Computed values

monoclinic Sb<sub>4</sub>As<sub>2</sub>Se<sub>3</sub> (C2/m)
functional: optB86b-vdW
magnetic moment: 0.0 μ_B/atom

orthorhombic Ti<sub>4</sub>AlN<sub>2</sub> (Cmcm)
functional: r2SCAN
magnetic moment: 0.0 μ_B/atom